DFT results

Compound & System & Method & Remark & Isotropic ¹¹⁵In hyperfine coupling [MHz] & Principal ¹¹⁵In hyperfine value (smallest in size) [MHz] & Principal ¹¹⁵In hyperfine value (middle in size) [MHz] & Principal ¹¹⁵In hyperfine value (largest in size) [MHz] \\
\hline
amorphous InGaZnO4 (cooled at 270 K/ps) & In atom (neighbours O at 2.11, 2.12, 2.12, 2.17 and 2.21 Å; nearest metal Zn at 3.13 Å; 4.8 Å from the defect) at an O vacancy (charge +1; the missing O was bonded to 1 In, 1 Ga and 2 Zn; nearest metals Ga at 1.9 Å, In at 2.2 Å, Zn at 2.4 Å, Zn at 2.6 Å and Ga at 3.4 Å) & r2SCAN & not checked against measurements; a learned potential made the glass; this method's Ga and In couplings were 30 to 70% too small in two measured radicals; the isotropic part lacks core polarization; this form is never the stable one in HSE06 & 43.4 & 41.5 & 41.8 & 47.0 \\